DFT results

With rev-vdW-DF2, we obtain for surface-bound Al(CH3CH(CH2)CH3)2 on Al3Sc (111), Al/Sc-terminated a nearest-neighbour distance from adsorbate Al to surface Al of 2.66 angstrom, a shortest Al-Sc distance (adsorbate Al, surface Sc) of 2.84 angstrom, a shortest C-Sc distance (adsorbate C, surface Sc) of 2.73 angstrom, a shortest H-Sc distance (adsorbate H, surface Sc) of 2.28 angstrom, a longest Al-C bond length in the adsorbate of 2.03 angstrom and a longest C-C bond length in the adsorbate of 1.54 angstrom.
With rev-vdW-DF2, we obtain for Al(N(CH3)2)(acac) adsorbed on Al-terminated RuAl(100) (acac: acetylacetonate) a nearest-neighbour distance from adsorbate Al to surface Al of 2.50 angstrom, a shortest Al-Ru distance (adsorbate Al, surface Ru) of 2.56 angstrom, a shortest C-Al distance (adsorbate C, surface Al) of 2.22 angstrom, a shortest O-Al distance (adsorbate O, surface Al) of 1.88 angstrom, a shortest N-Al distance (adsorbate N, surface Al) of 2.14 angstrom and a longest C-C bond length in the adsorbate of 1.52 angstrom.
With rev-vdW-DF2, we obtain for AlCp adsorbed on Al-terminated θ-CuAl2(001) precovered with 10.9 Al per nm² (simulation cell of 1.46 nm² in the surface plane) a nearest-neighbour distance from adsorbate Al to surface Al of 2.65 angstrom, a shortest C-Al distance (adsorbate C, surface Al) of 2.23 angstrom, a longest C-C bond length in the adsorbate of 1.44 angstrom and an intramolecular Al–C bond length of the adsorbed species of 2.40 angstrom.
With rev-vdW-DF2, we obtain for AlH(CH3)Cl adsorbed on Al-terminated Al3Ti(110) (remark: some starts fell apart, so it may be short-lived) a nearest-neighbour distance from adsorbate Al to surface Al of 2.70 angstrom, a shortest Al-Ti distance (adsorbate Al, surface Ti) of 2.79 angstrom, a shortest Cl-Al distance (adsorbate Cl, surface Al) of 2.38 angstrom, a shortest H-Al distance (adsorbate H, surface Al) of 1.74 angstrom, an intramolecular Al–C bond length of the adsorbed species of 1.98 angstrom and an intramolecular C–H bond length of the adsorbed species of 1.10 angstrom.
With rev-vdW-DF2, we obtain for the Al(N(CH3)2)2I surface species on the Al-terminated (110) facet of γ-phase TiAl a nearest-neighbour distance from adsorbate Al to surface Al of 2.77 angstrom, a shortest Al-Ti distance (adsorbate Al, surface Ti) of 2.84 angstrom, a shortest N-Al distance (adsorbate N, surface Al) of 2.02 angstrom, an intramolecular Al–N bond length of the adsorbed species of 2.02 angstrom, an intramolecular C–N bond length of the adsorbed species of 1.48 angstrom and an intramolecular Al–I bond length of the adsorbed species of 2.65 angstrom.
Calculations on Al(C2H5)2Br adspecies on the Al termination of Al3Ta(110) with rev-vdW-DF2 (remark: some starts fell apart, so it may be short-lived) yield a nearest-neighbour distance from adsorbate Al to surface Al of 2.72 angstrom, a shortest Al-Ta distance (adsorbate Al, surface Ta) of 2.76 angstrom, a shortest Br-Al distance (adsorbate Br, surface Al) of 2.56 angstrom, a shortest C-Al distance (adsorbate C, surface Al) of 2.12 angstrom, an intramolecular Al–Br bond length of the adsorbed species of 2.57 angstrom and a longest Al-C bond length in the adsorbate of 2.46 angstrom.